Calculated properties

hexagonal B4 Cr1 Mg1 (space group P6/mmm) was studied in r²SCAN, where its maximum local magnetic moment equals 2.27 μ_B, its magnetization equals 0.00 T, its abs((N_↑ − N_↓)/(N_↑ + N_↓)) at E_F equals 0.0 % and its energy of the lowest non-ferromagnetic order relative to the ferromagnetic state equals -87 meV per magnetic atom.

Within r²SCAN+U, tetragonal F8 H2 Mn5 (space group P42/mnm) (remark: the magnetic order is undecided) is found to have a maximum local magnetic moment of 4.25 μ_B, a magnetization of 0.00 T and an energy of the lowest non-ferromagnetic order relative to the ferromagnetic state of -28 meV per magnetic atom.

rhombohedral Fe1 Mg2 Ni3 O8 (space group R3m) was studied in r²SCAN, where its density ρ equals 4.90 g cm⁻³, its formation energy ΔE_cp relative to the most competing phases equals 19 meV/atom and its cohesive energy E_c equals 4.92 eV/atom.

Within r²SCAN, monoclinic copper hydroxide fluoride (Cu(OH)F) (space group Pc) is found to have a computed direct gap E_g^dir of 1.41 eV.

cubic Br6 Ca1 Cs2 Sn1 (space group Fm-3m) was studied in G0W0 from r²SCAN, before the exciton, where its computed G0W0 band gap without excitonic effects equals 5.14 eV.

Within r²SCAN+rVV10, orthorhombic dicesium trisulfide (Cs2S3) (space group Cmc21) is found to have a computed direct gap E_g^dir of 1.67 eV.

Within r²SCAN, Mn4Co3Al (space group Amm2) is found to have a magnetic moment of 1.25 μB per atom.

Li2BaF4 (space group I-42d) was studied in r²SCAN, where its ΔE_f equals -3.51 eV/atom.

Within DFT-LDA, rhombohedral Dy1 Na2 Sc1 Se4 (space group R-3m) is found to have a density ρ of 5.21 g cm⁻³.

Within r²SCAN, Li4Rh8Sn3 (space group Pm-3m) is found to have a magnetic moment of 0.00 μB per atom.

As measured, WS2 (R3m) has an optical gap of 2.07 eV (3R). Within rev-vdW-DF2, rhombohedral tungsten disulphide is found to have a computed E_gap of 1.00 eV.

Within r²SCAN, monoclinic Be1 F6 K1 Mn1 (space group C2/c) (remark: the magnetic order is undecided) is found to have a maximum local magnetic moment of 3.17 μ_B, a magnetization of 0.00 T and an energy of the lowest non-ferromagnetic order relative to the ferromagnetic state of -0.2 meV per magnetic atom.

triclinic Mo1 O4 Ta1 (space group P-1) was studied in r²SCANh, where its magnetic moment equals 0.00 μB per atom.

Within GGA-PBE, orthorhombic Ga1 Sn2 V2 (space group Cmce) is found to have a magnetic moment of 0.00 μB per atom.

tetragonal Al8 Mg1 Sc4 (space group I4/m) was studied in r²SCAN, where its density ρ equals 2.90 g cm⁻³, its formation energy ΔE_cp relative to the most competing phases equals 162 meV/atom, its cohesive energy E_c equals 3.91 eV/atom and its density of states at the Fermi level equals 0.55 per eV per atom.

Within r²SCAN+rVV10, rhombohedral In1 Na1 O6 Zr2 (space group R-3) is found to have a magnetic moment of 0.00 μB per atom.